Computed values

LDA (VWN) predicts that 2H-WSe2 [P6_3/mmc] (-3.6% axial strain along [0001] at fixed cross-section) has a calculated band gap E_g of 0.65 eV. In experiments on unstrained WSe2 (P63/mmc), the band gap is 1.21 eV (indirect, bulk).
DFT-HSE06 predicts that defect chalcopyrite CdGa2Te4 (under biaxial strain of +3.6% in the (001) plane) has a calculated band gap E_g of 1.92 eV.
HSE06@PBE predicts that Ba2ZrHfO6 [P4/mmm] has a calculated band gap E_g of 5.10 eV.
DFT-PBE predicts that SrCaPbTiO6 [I-4] (under biaxial strain of -2.25% in the (001) plane) has a calculated band gap E_g of 1.80 eV.
DFT-PBEsol gives Ni5Cu3In4 [P3m1] (-2% axial strain in the [0001] direction) a calculated band gap E_g of 0.00 eV.
DFT-PBE gives iridarsenite (IrAs2) [P2_1/c] a calculated band gap E_g of 0.81 eV. Measurements on it find an optical gap of 1.0 eV (arsenopyrite type, powder, 298 K, approximate value, diffuse reflectance).
HSE06@PBE gives Ba3PbNb2O9 [P6_3/mmc] a calculated band gap E_g of 3.89 eV.
DFT-PBE gives Ta3Mo3ZnGe [R3] (+0.8% uniaxial strain along [0001]) a calculated band gap E_g of 0.00 eV.
DFT-r2SCAN gives CsI [Fm-3m] a calculated band gap E_g of 4.47 eV. Measurements on CsI (phase not stated) find a band gap of 6.2 eV (Tl-activated, approximate).
DFT-HSE06 predicts that Bi2SbTe3 [P3m1] (remark: doubtful: the gap is so narrow that the bands may be crossed or inverted) has a calculated band gap E_g of 0.11 eV.
PBEsol+D3(BJ) predicts that Cu2SeBr2 [Pmmm] (P = 1 GPa) has a calculated band gap E_g of 0.00 eV.
revPBE+D3(BJ) gives SnO [Pmn21] (+2% uniaxial strain along [001], other dimensions held) (remark: doubtful: it relaxed to a cell whose proportions differ from the given one's by over 8%) a calculated band gap E_g of 1.22 eV. In the lab, unstrained SnO (P4/nmm) shows a band gap of 0.7 eV.